Simulation summary

CdGaAsS (R3m) by PBEsol, with HSE06's band energies -> hole mobility in the basal plane, where the crystal is tetragonal, trigonal or hexagonal 450 cm²/(V s)